With r2SCAN+rVV10, we obtain for InSn₂Br₅ (112) (space group I4/mcm, No. 140) a surface energy γ of 0.25 J m-2.
With r2SCAN+rVV10, we obtain for the (310) surface of In4GeTe5 (space group I4/m) a surface energy γ of 0.37 J m-2.
With r²SCAN, we obtain for Lu₃YC₃ (101̄0) (space group R3c, No. 161) (remark: may be polar) a surface energy γ of 1.67 J m-2.
With r2SCAN+rVV10, we obtain for Ga₃AsS₃ (101̄2) (space group P6₃mc, No. 186) a surface energy γ of 0.67 J m-2.
With r²SCAN, we obtain for LaYO₂Te (110) (space group I4mm, No. 107) a surface energy γ of 1.13 J m-2.
With r²SCAN, we obtain for the (010) surface of NiV2O6 (space group P21/c) a surface energy γ of 0.78 J m-2.
With r2SCAN+U, we obtain for FeSbO₃ (201) (space group Cmc2₁, No. 36) (remark: may be polar) a surface energy γ of 0.74 J m-2.
Calculations on Fe₅Co₃ (310) (space group Im3̄m, No. 229) with r²SCAN yield a surface energy γ of 2.91 J m-2.